Computed values

Crystal, Space group, System, Functional, Result
C₉H₂₀Cl₂N₂O₅Pt, P1̄, -, r²SCAN + spin-orbit coupling, valence spin splitting 0.00 meV; valence spin splitting coefficient α 0.00 eV Å; conduction spin splitting 0.00 meV; conduction spin splitting coefficient α 0.00 eV Å
Bi₈Zn₃La₄, I4̄2m, -, r²SCAN+rVV10, shear modulus 29.7 GPa; Young's modulus 75.6 GPa; Poisson ratio 0.27; density 9.23 g/cm³; hydrostatic bulk modulus 53.8 GPa; universal anisotropy index 0.69
MnPdAs2, Pmn21, -, r2SCAN meta-GGA, site moments (Mn) 3.68 μB
Ga₃Ru₂Ni, P4/mmm, -, r2SCAN meta-GGA, interband ε2 (0.5 eV) 60; interband ε2 (0.75 eV) 46; interband ε2 (1 eV) 17; interband ε2 (1.25 eV) 12; interband ε2 (1.5 eV) 10; interband ε2 (2 eV) 14
GaMgYLa, F4̄3m, -, r2SCAN meta-GGA, volume 26.6 Å³ per atom
CmAs, Fm3̄m, -, r²SCAN+rVV10, bulk over shear modulus 1.47; longitudinal sound speed 3.76 km/s; transverse sound speed 2.25 km/s; mean sound speed 2.49 km/s; Debye temperature 251 K; minimum lattice thermal conductivity 0.53 W/(m K)
Au14GeSb, Amm2, 121Sb Mössbauer spectrum, r2SCAN meta-GGA, isomer shift against InSb (Sb) -3.08 mm/s; quadrupole coupling (Sb) 3.15 mm/s; field gradient Vzz (Sb) -7.18 ×10²¹ V/m²; field gradient's asymmetry (Sb) 0.36
Al₂NiHo, Cmcm, -, r2SCAN meta-GGA, colour CIELAB (L*) 78; colour CIELAB (a*) 0.00; colour CIELAB (b*) 1; colour CIELAB (C*) 1